Simulation summary

compound; case; theory; remark; adsorption energy ΔE_ads of H2O on the bare slab, normalized per pair of surface charges added (negative if stabilizing) [eV]
a free-standing (011) film of 8 cation layers cut from polar orthorhombic (Pca21) ZrO2; polar axis c, at -1.5% biaxial strain, with 1 × (OH⁻ added on the positive face and H⁺ added on the negative face) per 37 Å² cell; r2SCAN on r2SCAN+rVV10 geometries; "not checked against measurements; rough, as the bare film leaves this phase"; -0.686